Within r2SCAN+rVV10, 2,2,6,6-tetramethyl-3,5-heptanedione (enol) adsorbed on Si(100)-(2×1), with one OH and one H on each dimer, and every OH on the same side of the row (coverage 0.42 per nm², intact) (remark: not checked against measurements) is found to have an adsorption energy (negative if bound) of -0.84 eV.
(CH3)3CNH2 adsorbate on the silicon-terminated (112) face of tetragonal-phase WSi2 was studied in r2SCAN+rVV10//rev-vdW-DF2 (remark: the same calculation in rev-vdW-DF2 missed its lab check on binding energies), where its harmonic free energy of adsorption at 10 Pa (200 °C) equals -0.23 eV, its harmonic free energy of adsorption at 10 Pa (300 °C) equals 0.04 eV and its harmonic free energy of adsorption at 10 Pa (400 °C) equals 0.30 eV.
wurtzite GaN alloyed with Sb at 25% of the cation sites (0 GPa, Ga36Sb12N48 quasirandom supercell, single configuration) was studied in r2SCAN+rVV10, where its mean Bader charge of Ga equals 1.65 e, its mean Bader charge of Sb equals 1.51 e and its mean Bader charge of N equals -1.61 e.
Within r2SCAN+rVV10, an unsupported 8-cation-layer Hf0.5Zr0.5O2 (110) slab cleaved from the monoclinic P21/c phase (alternating Hf and Zr planes, +1.5% biaxial strain, clean surfaces) (remark: not checked against measurements) is found to have a surface energy (mean of both faces, relative to the equally strained crystal) of 1.74 J/m², an energy relative to the bulk monoclinic (P21/c) phase without strain of 552.4 meV per cation, an energy of the equally strained crystal that it was cut from relative to the bulk monoclinic (P21/c) phase without strain of 17.0 meV per cation and a magnitude of the difference between its faces' vacuum levels of 0.03 eV.
Within binary-encounter-Bethe (BEB) theory on Hartree-Fock orbitals with an ωB97M-V threshold, gaseous OSiMe3 (name: trimethylsiloxyl radical) (remark: not checked against measurements) is found to have a total electron-impact ionization cross section at 100 eV of 12.3 Å², a total electron-impact ionization cross section at 200 eV of 9.80 Å², a total electron-impact ionization cross section at 500 eV of 5.77 Å² and a total electron-impact ionization cross section at 1000 eV of 3.50 Å².
F interstitial migration in Ta [Im-3m] was studied in RPBE on rescaled r2SCAN geometries (remark: not checked against measurements), where its migration barrier for diffusion in three dimensions (without zero-point energy) equals 0.39 eV and its migration barrier for diffusion in three dimensions (with zero-point energy from r2SCAN) equals 0.39 eV.
The Hf–Mg complex (Hf_In–Mg_Zn) in Ga1 In1 O4 Zn1 [P2/m] (Ga and Zn ordered in rows, charge +1, on the In site with 6 O at 2.17 to 2.23 Å, atom: Mg with 5 O at 1.96 to 2.14 Å, part of the defect) was studied in r2SCAN ΔSCF (remark: such values missed their lab check, which had only other elements; the frozen core may make Mg's shifts 10 to 20% too large), where its core-level Mg 2p binding-energy shift (relative to Mg on Zn's site at charge 0) equals 0.38 eV, its initial-state part of the Mg 2p shift (relative to Mg on Zn's site at charge 0) equals 0.38 eV and its final-state (screening) part of the Mg 2p shift (relative to Mg on Zn's site at charge 0) equals 0.00 eV.
Within r2SCAN+rVV10, the reaction AlCl3 → AlCl2* + Cl* at a full inhibitor layer of aniline (bound by aniline → C6H6N* + ½ H2; 2.0 per nm²) on bare W(110) (1.48 nm² cell) is found to have a reacting Al-Cl distance at the transition state of 3.07 Å, a reacting Al-W distance at the transition state of 2.57 Å and a reacting Cl-W distance at the transition state of 2.49 Å.
Within CCSD(T)//ωB97X-D3(BJ), the dissociation of gaseous Pt(OAc) into Pt and OAc (remark: not checked against measurements; a ground state's spin is unsure) is found to have a bond dissociation energy at 0 K of 3.06 eV.
the gas-phase ligand-exchange reaction Pt(CH2CHCH2)2 + AlCl3 → Pt(CH2CHCH2)Cl + Al(CH2CHCH2)Cl2 was studied in ωB97M-V//ωB97X-D3(BJ) (remark: not checked against measurements), where its reaction enthalpy at 298 K equals 116.5 kJ/mol, its Gibbs energy of reaction at 100 °C and 1 bar equals 100.4 kJ/mol, its Gibbs energy of reaction at 200 °C and 1 bar equals 96.9 kJ/mol, its Gibbs energy of reaction at 300 °C and 1 bar equals 93.5 kJ/mol and its Gibbs energy of reaction at 400 °C and 1 bar equals 90.2 kJ/mol.
Within HSE06 (relaxed in HSE06), O_i defect in amorphous In-Ga oxide, cation ratio In:Ga = 1:5 (site hosting a peroxo group at defect charge 0, each O bound to two Ga (1.91, 2.07 Å for one and 1.98, 2.29 Å for the other), Fermi level at the bottom of the conduction band, with respect to 1/2 O2) (remark: a learned potential made the glass; not checked against measurements, and a related check on crystals missed; one site in one model) is found to have a formation energy (charge 0) of 1.22 eV, a formation energy (charge -1) of 0.34 eV and a formation energy (charge -2) of -1.08 eV.
Within rev-vdW-DF2, H in a subsurface interstitial site of stepped Ru(10-15) (areal hydrogen concentration 1.0 nm⁻², lowest-energy configuration with the atom in the first 2.15 Å below the surface) is found to have a height of H above the clean surface's top atoms of -2.60 Å, a distance from H to the nearest Ru of 1.89 Å and a Bader charge of H of -0.16 e.
Within RPBE//rev-vdW-DF2, the reaction Rh(acac)(CO)2(g) → Rh(s) + CH2CO(g) + C2H2(g) + 3 CO(g) + 3/2 H2(g) (acac: acetylacetonate) (remark: this method missed its lab check, putting depositions too far uphill) is found to have an electronic reaction energy of 6.24 eV, a reaction free energy with each gas at 1 bar (200 °C) of 1.69 eV, a reaction free energy with each gas at 1 bar (300 °C) of 0.88 eV and a reaction free energy with each gas at 1 bar (400 °C) of 0.07 eV.
Within DD-PBE0 on r2SCAN+rVV10 geometries, perovskite KTaO3 ((001) film at -2% biaxial strain, space group P4mm) (remark: not checked against measurements) is found to have a calculated band gap of 4.02 eV.
Within optB88-vdW//rev-vdW-DF2, the reaction MoF3* → MoF2* + F* on Si-terminated Mo3Si(110) (remark: this method puts whole depositions too far uphill) is found to have a reaction energy (each species adsorbed separately) of -0.08 eV.
Within scalar-relativistic r2SCAN, a free pair of neutral magnesium and rhodium atoms (spin treatment: unrestricted, state: lowest found) is found to have a net number of unpaired spins (0.5 Å apart) of 1, a net number of unpaired spins (0.7 Å apart) of 3, a net number of unpaired spins (0.8 Å apart) of 1, a net number of unpaired spins (0.9 Å apart) of 1, a net number of unpaired spins (1 Å apart) of 1 and a net number of unpaired spins (1.1 Å apart) of 1.
Within transition-state theory on optB88-vdW//r2SCAN+rVV10, the reaction [C5H4N]* + Mo(PhEt)2 → [C5H4N]Mo(PhEt)* + PhEt (Mo(PhEt)2 = bis(ethylbenzene)molybdenum) at a full inhibitor layer of pyridine (bound by pyridine → C5H4N* + ½ H2; 4.6 per nm²) on Mo (110), bare (lateral cell area 1.54 nm², under 10 Pa of gas) (remark: not checked against measurements; a structure isn't fully relaxed; from a constrained structure, not a true saddle; with estimated vibrations) is found to have a log10 of the rate constant of the reaction from the adsorbed state in s⁻¹ (250 °C) of -17.3.
the reaction ZnCl* + H* → Zn* + HCl* on Cu(111) was studied in harmonic transition-state theory on r2SCAN+rVV10//rev-vdW-DF2 (remark: the same calculation in rev-vdW-DF2 missed its lab check on barriers), where its log10 of the forward rate constant in s⁻¹ (200 °C, per site at unit coverages) equals -3.7, its log10 of the forward rate constant in s⁻¹ (300 °C, per site at unit coverages) equals -0.6, its log10 of the forward rate constant in s⁻¹ (400 °C, per site at unit coverages) equals 1.5 and its log10 of the backward rate constant in s⁻¹ (300 °C, per site at unit coverages) equals 11.9.
Within LAK on r2SCAN geometries, an O atom (bonded to 2 In and 1 Ga; to 3 In and 1 Ga without the defect; 2.53 Å from the defect) at an O vacancy (charge +2; the missing O was bonded to 3 In and 1 Ga; nearest metals Ga at 2.2 Å, In at 2.3 Å, In at 2.4 Å, In at 2.5 Å and Zn at 3.2 Å) in amorphous multicomponent oxide with In, Ga and Zn cations in a mole ratio of 3:1:2 (remark: such values missed their lab check; a learned potential made the glass) is found to have a quadrupole coupling C_Q of ¹⁷O of 4.46 MHz.
Within DFT-r2SCAN, Ba1 Ga2 Pt2 [P21/c] (relaxed using the r2SCAN functional, b the shortest axis and a the longest) is found to have a product ρλ of resistivity and mean free path (constant mean free path, from the conductivity's mean over directions) of 30.8 ×10⁻¹⁶ Ω m².
Within CCSD(T)//ωB97X-D3(BJ), the formation of W(HCOO)(OH)Cl2 from WO2Cl2 and HCHO via gas-phase addition (remark: not checked against measurements; strong spin-orbit coupling is left out; its basis overbinds saddles with such heavy atoms, so the barrier is probably too low) is found to have a transition-state enthalpy at 298 K (relative to the separated reactants, singlet path, step 1 of 2) of 42.0 kJ/mol.
Within DFT-HSE06, substitutional Ag on the Hf site in ferroelectric orthorhombic HfO2 (Δμi = 0 for all elements, relative to the elemental phases) (remark: a hybrid suits this metal reservoir poorly; not checked against measurements) is found to have a formation energy with Fermi level in mid gap of 10.60 eV, a most stable charge with Fermi level in mid gap of -3 e, a formation energy with Fermi level at valence band top (charge +1) of 13.19 eV, a formation energy with Fermi level at valence band top (charge 0) of 13.75 eV, a formation energy with Fermi level at valence band top (charge -1) of 14.89 eV and a formation energy with Fermi level at valence band top (charge -2) of 16.74 eV.
Within scalar-relativistic MP2, a free pair of neutral beryllium and molybdenum atoms (lowest electronic state found, head-on collision, vs. center-of-mass energy) (remark: not checked against measurements) is found to have a distance of closest approach (at 1 eV) of 1.841 Å, a distance of closest approach (at 3 eV) of 1.613 Å, a distance of closest approach (at 10 eV) of 1.283 Å, a distance of closest approach (at 30 eV) of 1.014 Å, a distance of closest approach (at 100 eV) of 0.763 Å and a distance of closest approach (at 300 eV) of 0.544 Å.
Within DFT-r2SCAN, magnesium substituted for aluminum at the (101)[010] symmetrical tilt grain boundary in theta-CuAl2 (on the most open Al site of the GB, 1 solute/0.92 nm²) (remark: not checked against measurements; a lower structure of the clean boundary exists) is found to have a segregation energy from a substitutional site in bulk CuAl2 (negative if bound) of -0.28 eV.